the oxygen vacancy near the interface between Al2O3 and As-terminated GaAs(001) (located 2.2 Å into the amorphous Al2O3 film from interface 1, the upper As-terminated (001) GaAs surface, bonded to 4 Al atoms) was studied in HSE06 (remark: one site in one model; a nearby site is lower; a lower state of another sort isn't counted; includes a wider rearrangement of the stack; not converged with the cell's size; a lower structure may be missing; this method missed its lab check; includes rebonding), where its ΔQ (+2/0) equals 9.6 amu^½ Å.
Within HISS, the tin–nitrogen complex (Sn_Si–N_i) in Si-I (overall spin moment 1 μB when the defect charge is 0, 0 μB when it is -1, metastable arrangement when it is 0) is found to have a ΔQ (0/-1) of 2.47 amu^½ Å and a largest single-atom relaxation between charge states 0 and -1 of 0.33 Å.
Within HSE06, a tungsten-on-aluminum substitution in alpha-Al2O3 (spin state with total moment 2 μB for defect charge +1 and 3 μB for defect charge 0) (remark: a lower state was found) is found to have a ΔQ (+1/0) of 0.92 amu^½ Å and a largest single-atom relaxation between charge states +1 and 0 of 0.08 Å.
Within HSE06, substitutional magnesium (Mg_Hf) near the interface in an amorphous HfO2-on-InGaZn4O7 stack, both layers amorphous (within a-HfO2, 0.7 Å beyond interface 1, first shell of 5 O) (remark: one site in one model; a metastable level; involves a charge at which the stack's own anions bond to each other; not converged with the cell's size; this method missed its lab check; includes rebonding) is found to have a ΔQ (+2/+1) of 9.0 amu^½ Å.
the Ti interstitial near the SiO2/Si(001) interface (model 2) (1.0 Å into the Si from interface 1, bonded to 3 O + 1 Si at charge +2, bonded to 3 O + 1 Si at charge -1) was studied in HSE06 (remark: one site in one model; a metastable level; includes rebonding), where its ΔQ (+1/0) equals 12.2 amu^½ Å.
Within HISS, a vacancy of Ca in CaF2 (space group Fm-3m) (net spin 0 μB at charge 0 and 1 μB at charge -1) is found to have a ΔQ (0/-1) of 7.07 amu^½ Å and a largest single-atom relaxation between charge states 0 and -1 of 1.14 Å.
Within HISS, an oxygen-vacancy complex (O_C–V_C) in C (space group Fd-3m, cubic) (spin state with total moment 1 μB for defect charge +1 and 2 μB for defect charge 0) (remark: may be a broken-symmetry spin state) is found to have a ΔQ (+1/0) of 0.36 amu^½ Å and a largest single-atom relaxation between charge states +1 and 0 of 0.06 Å.
Ni on Al's site in rhombohedral LaAlO3 (space group R-3c) (net spin 0 μB at charge +1 and 1 μB at charge 0) was studied in r²SCAN, where its ΔQ (+1/0) equals 1.96 amu^½ Å and its largest single-atom relaxation between charge states +1 and 0 equals 0.14 Å.
Within r²SCAN, a gallium-on-zirconium substitution in monoclinic ZrO2 (overall spin moment 2 μB when the defect charge is +1, 1 μB when it is 0, metastable arrangement when it is 0) (remark: the same atoms are lower as another defect) is found to have a ΔQ (+1/0) of 2.72 amu^½ Å and a largest single-atom relaxation between charge states +1 and 0 of 0.24 Å.
Within HSE06, a Ga vacancy near the interface of SiO2 on the polar faces of GaN (in GaN, 0.6 Å from interface 1 (GaN (0001), Ga face, against SiO2), 3 N + 1 O neighbours) (remark: one site in one model; includes a wider rearrangement of the stack; not converged with the cell's size; this method missed its lab check; includes rebonding) is found to have a ΔQ (+3/+1) of 14.4 amu^½ Å.
As on Si's site near the interface of SiO2 on Si0.75Ge0.25(001) strained to Si (1.2 Å into the amorphous SiO2 from interface 1, at a site bonded to 4 O) was studied in HSE06 (remark: one site in one model; includes a wider rearrangement of the stack; the defect moves or rebonds away from this site; this method missed its lab check; includes rebonding), where its ΔQ (0/-1) equals 18.5 amu^½ Å.
Within HISS, a selenium-on-oxygen substitution in bixbyite In2O3 (spin state with total moment 0 μB for defect charge +2 and 1 μB for defect charge +1) (remark: one charge is never the lowest (negative U)) is found to have a ΔQ (+2/+1) of 4.82 amu^½ Å and a largest single-atom relaxation between charge states +2 and +1 of 0.36 Å.
Within HSE06, H interstitial near the o-Hf0.5Zr0.5O2(100)/a-Al2O3 interface (depth of 3.6 Å in amorphous Al2O3 from interface 1, 1 O neighbor(s) in charge state +1, 2 Al neighbor(s) in charge state -1) (remark: one site in one model; includes a wider rearrangement of the stack; this method missed its lab check; includes rebonding) is found to have a ΔQ (+1/-1) of 12.9 amu^½ Å.
Within HSE06, the arsenic vacancy near the interface between HfO2 and Ga-terminated GaAs(001) (GaAs side of interface 1 (upper cation-terminated (001) face, against HfO2), 4.7 Å deep, coordinated by 4 Ga) (remark: one site in one model; one charge is only metastable; this method missed its lab check) is found to have a ΔQ (+3/+1) of 14.6 amu^½ Å.
The calcium–hydrogen complex (Ca_Hf–H_i) in baddeleyite-type HfO2 (spin state with total moment 1 μB for defect charge 0 and 0 μB for defect charge -1) was studied in DD-r2SCAN (remark: one charge is never the lowest (negative U)), where its ΔQ (0/-1) equals 3.58 amu^½ Å and its largest single-atom relaxation between charge states 0 and -1 equals 0.26 Å.
Within DD-r2SCAN, the zinc–vacancy complex (Zn_Al–V_N) in wurtzite AlN (space group P6_3mc, hexagonal) (spin state with total moment 0 μB for defect charge +2 and 1 μB for defect charge +1) is found to have a ΔQ (+2/+1) of 2.90 amu^½ Å and a largest single-atom relaxation between charge states +2 and +1 of 0.31 Å.
O on C's site next to Sc on Si's site in 4H-SiC (space group P63mc) (on the hexagonal site of C and the quasi-cubic site of Si, net spin 1 μB at charge 0 and 0 μB at charge -1) was studied in HSE06, where its ΔQ (0/-1) equals 1.60 amu^½ Å and its largest single-atom relaxation between charge states 0 and -1 equals 0.25 Å.
Within r²SCAN, S on O's site in beta-Ga2O3 (space group C2/m) (on the O site with 3 Ga neighbours at a mean 1.91 Å, net spin 0 μB at charge +4 and 1 μB at charge +3, in a metastable form at charge +4) (remark: it has rearranged away from the named sites; the same atoms are lower as another defect; one charge is never the lowest (negative U)) is found to have a ΔQ (+4/+3) of 5.88 amu^½ Å and a largest single-atom relaxation between charge states +4 and +3 of 0.58 Å.
A tantalum-on-indium substitution in zinc blende InP (space group F-43m, cubic) (spin state with total moment 0 μB for defect charge +2 and 1 μB for defect charge +1) was studied in HISS, where its ΔQ (+2/+1) equals 1.60 amu^½ Å and its largest single-atom relaxation between charge states +2 and +1 equals 0.05 Å.
Fe on Ga's site next to In on Ga's site in wurtzite GaN (space group P63mc) (net spin 5 μB at charge 0 and 4 μB at charge -1, in a metastable form at charge -1) was studied in DD-r2SCAN, where its ΔQ (0/-1) equals 0.96 amu^½ Å and its largest single-atom relaxation between charge states 0 and -1 equals 0.09 Å.
Within HSE06, an O vacancy near the interface of HfO2/SiO2 on Si(001) (model 2) (amorphous SiO2 at its second interface with HfO2 (interface 3), 0.6 Å into the SiO2, site with 1 bonds to Hf and 1 to Si) (remark: one site in one model; one charge is only metastable; a nearby site is lower; a lower state of another sort isn't counted; this method missed its lab check; includes rebonding) is found to have a ΔQ (+2/0) of 16.9 amu^½ Å.
Ag on Ga's site in zinc-blende GaP (space group F-43m) (net spin 3 μB at charge +1 and 2 μB at charge 0) was studied in HSE06 (remark: the spin is unsure), where its ΔQ (+1/0) equals 1.97 amu^½ Å and its largest single-atom relaxation between charge states +1 and 0 equals 0.07 Å.
gallium vacancy near the heterointerface of pseudomorphic Al0.5Ga0.5N grown on GaN(0001) (d = 4.2 Å from interface 2 into GaN, (000-1) N-face of GaN abutting Al0.5Ga0.5N, NN: 4 N) was studied in HSE06 (remark: one site in one model; the defect moves or rebonds away from this site; this method missed its lab check; includes rebonding), where its ΔQ (+3/0) equals 11.9 amu^½ Å.
C on N's site next to a vacancy of N in β-Si3N4 (space group P63/m) (on the N site with 3 Si neighbours at a mean 1.73 Å and the N site with 3 Si neighbours at a mean 1.74 Å, net spin 1 μB at charge -1 and 0 μB at charge -2, in a metastable form at charge -2) was studied in DD-r2SCAN (remark: the pair isn't bound at some charges), where its ΔQ (-1/-2) equals 2.54 amu^½ Å and its largest single-atom relaxation between charge states -1 and -2 equals 0.35 Å.